Computed values

Calculations on Au3In2Ge (space group Cmc2_1, #36) with r2SCAN meta-GGA yield a nearest neighbours (Au–Ge) of 2.58 Å and a nearest neighbours (Au–In) of 2.82 Å.

With r2SCAN meta-GGA, we obtain for BaZn2GaGe (space group I4mm, #107) a nearest neighbours (Zn–Ga) of 2.61 Å, a nearest neighbours (Ga–Ge) of 2.64 Å and a nearest neighbours (Ba–Ge) of 3.42 Å.

With r2SCAN+rVV10, we obtain for RbK2AlSb2 (space group Ibam, #72) a nearest neighbours (Al–Sb) of 2.75 Å, a nearest neighbours (K–Sb) of 3.43 Å and a nearest neighbours (Rb–Rb) of 3.58 Å.

Calculations on CaIrZn4 (space group Pmma, #51) with r2SCAN meta-GGA yield a nearest neighbours (Ir–Zn) of 2.42 Å and a nearest neighbours (Ca–Ir) of 2.86 Å.

Calculations on Pd6SiBi2 (space group Immm, #71) with r2SCAN meta-GGA yield a nearest neighbours (Pd–Si) of 2.39 Å and a nearest neighbours (Pd–Bi) of 2.75 Å.

Calculations on Sr5GeSb2 (space group Pnma, #62) with r2SCAN+rVV10 yield a nearest neighbours (Sr–Ge) of 3.07 Å and a nearest neighbours (Sr–Sb) of 3.41 Å.

With r2SCAN+U, we obtain for Cu9O2(PO4)4(OH)2 (space group P-1, #2) a nearest neighbours (H–O) of 0.99 Å, a nearest neighbours (P–O) of 1.53 Å and a nearest neighbours (Cu–O) of 1.91 Å.

Calculations on NiIrAs6 (space group C2/m) with r2SCAN meta-GGA yield a nearest neighbours (Ni–As) of 2.39 Å and a nearest neighbours (Ir–As) of 2.45 Å.

With r2SCAN meta-GGA, we obtain for Au4Si (space group I-42m, #121) a nearest neighbours (Au–Si) of 2.49 Å.

With r2SCAN meta-GGA, we obtain for Mg3Pd2Sn (space group Cmmm, #65) a nearest neighbours (Mg–Pd) of 2.79 Å, a nearest neighbours (Pd–Sn) of 2.84 Å and a nearest neighbours (Mg–Sn) of 2.86 Å.

Calculations on MnUO4 (space group Cmmm, #65) with r2SCAN+U yield a nearest neighbours (U–O) of 1.95 Å and a nearest neighbours (Mn–O) of 2.08 Å.

Calculations on Sr2Cu3GaGe4 (space group P-4m2, #115) with r2SCAN meta-GGA yield a nearest neighbours (Cu–Ge) of 2.47 Å, a nearest neighbours (Ga–Ge) of 2.57 Å and a nearest neighbours (Sr–Ge) of 3.22 Å.